At the DFT-PBEsol level, PRbZn in P-6m2 shows an elastic Debye temperature of 293.3 K.

According to DFT-r2SCAN, FLaTe in P4/nmm has an elastic Debye temperature of 265.9 K.

At the HSE12s level, CGe3 in P-3m1 shows an elastic Debye temperature of 447.4 K.

At the DFT-PBEsol level, HfTeF2 in R3m shows an elastic Debye temperature of 302.8 K.

At the PET-OMAD-S (machine-learned potential) level, Al3GaPSb3 in Pm shows an elastic Debye temperature of 293.2 K.

At the DFT-PBEsol level, Na2CdTe2 in P3m1 shows an elastic Debye temperature of 162.6 K.

At the DFT-PBEsol level, C3Hf2NV2 in Pmmm shows an elastic Debye temperature of 654.6 K.

According to MACE-MPA-0 (machine-learned potential), C3Ge3SiSn3 in Cm has an elastic Debye temperature of 279.4 K.